Calculated properties

When Si2H6O2S (space group Cmcm) is calculated with rVV10, the hole mass (harmonic mean over directions) is 1.630 m_e.
When strontium platinum lithium antimonide (Sr2Pt3LiSb4) (space group P-4m2) is calculated with PET-OMAD-S (machine-learned potential), the formation energy is -0.8 eV/atom.
When L12 Ni3Ge is calculated with PET-OMat-S (machine-learned potential), the bulk modulus is 190 GPa.
When the Sc-In compound Sc5In3 (space group C2/m) is calculated with DFT (PBEsol), the formation energy is -0.4 eV/atom.